Calculations on the loosely packed step along the [11̄00] direction on the (0001) facet of Ru in P6₃/mmc (non-reconstructed, one atomic layer in height) with RPBE on rescaled PBEsol geometries (remark: the same calculation in r2SCAN+rVV10 missed its lab check; not converged with the slab's thickness or the k-mesh) yield a ratio of step energies (this one's per length to that of the close-packed steps (A and B in turn)) of 1.14.
With RPBE//r2SCAN+rVV10, we obtain for an inhibitor layer of (diethylamino)trimethylsilane (bound by SiMe3(NEt2) → C4H10N* + SiC3H9*) on clean molybdenum (110) surface (surface cell area 1.54 nm²) (remark: r2SCAN+rVV10 missed its lab check on layers' densities and losses) a reaction energy per molecule for raising the grafting density from 0 to 0.7 nm⁻² of -0.38 eV, a reaction energy per molecule for raising the grafting density from 0.7 to 1.3 nm⁻² of 0.12 eV and a reaction energy per molecule for raising the grafting density from 1.3 to 2 nm⁻² of 4.93 eV.
With HSE06 on r2SCAN geometries, we obtain for an O atom (bonded to 2 Ga and 1 Zn; 3.45 Å from the defect) at an O vacancy (charge +2; the missing O was bonded to 1 In and 2 Ga; nearest metals Ga at 1.9 Å, Ga at 2.2 Å, In at 2.3 Å, Zn at 2.8 Å and Zn at 2.9 Å) in InGaZnO₄ (amorphous) (remark: such values missed their lab check; a learned potential made the glass) a ¹⁷O quadrupolar coupling constant C_Q of 4.54 MHz.
With HSE, we obtain for magnesium replacing silicon adjacent to an oxygen monovacancy in quartz (SiO₂) in P3₂21 (charge +1, spin 1/2, about C1 symmetry, nucleus: O with 1 Si at 1.57 Å and 1 Mg at 1.80 Å, 2.82 Å from the atom with the most spin) (remark: HSE06, which gave the structure, may spread the hole too far) a principal component of A(¹⁷O) with the smallest absolute value of -3.72 MHz, a ¹⁷O A-tensor eigenvalue of intermediate magnitude of -3.87 MHz, an oxygen-17 hyperfine interaction tensor eigenvalue farthest from zero of -29.5 MHz and a core correction A1c to the ¹⁷O Fermi-contact hyperfine coupling of 7.01 MHz.
With r2SCAN+rVV10, we obtain for the reaction Hf* + NMe3(g) → Hf(NMe3)* at a top Hf atom (originally bonded to 4 O and 3 Cl) on chlorinated m-HfO₂(1̄11), Cl areal density 9.2 × 10¹⁴ cm⁻² (1.31 nm² supercell) (remark: not checked against measurements; includes the strain of a crowded layer; may include a rearrangement of the surface) a ligand-uptake reaction energy of -1.40 eV.
Calculations on RbAu₃Ga₂ in Pnma (relaxed using the r2SCAN functional, b the shortest axis and a the longest) with LAK + Boltzmann transport with a constant mean free path (remark: the same calculation in r2SCAN missed its lab check; so anisotropic that a polycrystal's value can lie far from the mean) yield an apparent charge-carrier density from the modulus of the mean Hall constant at 295 K of 1.38 ×10²² cm⁻³ and a μ_Hall/ℓ (T = 295 K, MFP ℓ in nm) of 1.44 cm²/Vs.
Calculations on the band of the Si-C stretch of CH3 bonded to Si (mixed with the wag of SiH2 bonded to C and Si; one mode per cell) at the reacting site after the step SiH3CH3(g) → SiH2CH3* + H* (at two bonded surface atoms (bare Si and bare Si)) on H-terminated Si(110) (apart from the reaction site) (1.3 nm² surface cell) with r2SCAN+rVV10 (remark: the product may have lower forms) yield a harmonic vibrational wavenumber ν̃ of 705 cm⁻¹ and an ω_harm (D in place of H) of 631 cm⁻¹.